First-principles data

fluorinated (-111) surface of monoclinic HfO$_{2}$ with 18.3 F atoms per nm², reaction HfCl3* + F* + SiCl4(g) → HfCl4* + SiFCl3(g) at a top Hf atom (originally bonded to 6 F; already out on the surface, 6.3 Å from its lattice site), 1.31 nm² cell of a rebuilt version of the surface
functional: RPBE//r2SCAN+rVV10
remark: not checked against measurements; a state may be metastable; includes a rearrangement of the surface; the surface has many rebuilt forms, and lower ones may exist; the surface is metastable, as it has a lower form
reaction energy of the ligand's uptake: 0.92 eV